* (NH4)2TiF6 (P-3m1, No. 164): r2SCAN+rVV10 formation enthalpy -1.83 eV atom⁻¹
* TlBi2MnO6 (P1, No. 1): r2SCAN+U formation enthalpy -1.35 eV atom⁻¹
* HfRhPtZn (F-43m): r2SCAN formation enthalpy -0.88 eV atom⁻¹
* κ-Zr9Mo4B: r2SCAN formation enthalpy -0.13 eV atom⁻¹
* CsKMg2P2 (P4mm, No. 99): r2SCAN+rVV10 formation enthalpy -0.80 eV atom⁻¹
* V2MnPd8 (C2/m): r2SCAN formation enthalpy -0.30 eV atom⁻¹
* BaCaAu2 (P6_3/mmc, No. 194): r2SCAN formation enthalpy -0.74 eV atom⁻¹
* Mg4GaSn (P4/mmm): r2SCAN formation enthalpy -0.17 eV atom⁻¹
* CaGa3Al4 (P4/mmm, No. 123): r2SCAN formation enthalpy -0.20 eV atom⁻¹
* Mn3Pd2Au4 (P-1, No. 2): r2SCAN formation enthalpy -0.33 eV atom⁻¹
* CrHPO3·2H2O (P2_12_12_1, No. 19): r2SCAN+U formation enthalpy -1.48 eV atom⁻¹
* WFe4Ni15 (P4/mmm, No. 123): r2SCAN formation enthalpy -0.09 eV atom⁻¹
* BaAgAu2Sn (I-4m2, No. 119): r2SCAN formation enthalpy -0.52 eV atom⁻¹
* LiNiUS3 (P2_1/m, No. 11): r2SCAN formation enthalpy -1.36 eV atom⁻¹
* K2CuAuBr6 (I4/mmm, No. 139): r2SCAN+rVV10 formation enthalpy -0.97 eV atom⁻¹
* PbSn3S4 (Pm): r2SCAN+rVV10 formation enthalpy -0.54 eV atom⁻¹
* C12H7NO3 (P-1, No. 2): r2SCAN+rVV10 formation enthalpy -0.09 eV atom⁻¹
* Y6Zn2Sn (Immm, No. 71): r2SCAN formation enthalpy -0.38 eV atom⁻¹
* Sr5Mg2Sb5F (Cmcm, No. 63): r2SCAN+rVV10 formation enthalpy -1.47 eV atom⁻¹
* Sm2PdGa12 (P4/nbm): r2SCAN formation enthalpy -0.46 eV atom⁻¹
* RbAl3P6O20 (C222_1, No. 20): r2SCAN formation enthalpy -2.68 eV atom⁻¹
* Mg2Ir2Ge (Immm, No. 71): r2SCAN formation enthalpy -0.47 eV atom⁻¹
* LaPd2Al4Si (P4/nmm, No. 129): r2SCAN formation enthalpy -0.79 eV atom⁻¹
* Ba8Sb5Te (I-4, No. 82): r2SCAN+rVV10 formation enthalpy -1.43 eV atom⁻¹